Computed values

According to PBEsol, sphalerite (ZnS) has an average lattice thermal conductivity of the isotopically pure crystal at 300 K of 47.97 W/m-K.
According to r2SCAN, tetragonal MgGa2PbN4 [No. 121] (remark: doubtful) has an average lattice thermal conductivity of the isotopically pure crystal at 300 K of 52.97 W/m-K.
At the r2SCAN level, tetragonal SiGeC2 [No. 115] (remark: doubtful: two programs disagree under PBEsol) shows an average lattice thermal conductivity of the isotopically pure crystal at 300 K of 364.3 W/m-K.
At the r2SCAN level, trigonal AlSiO3 [No. 162] (remark: doubtful) shows an average lattice thermal conductivity of the isotopically pure crystal at 300 K of 59.64 W/m-K.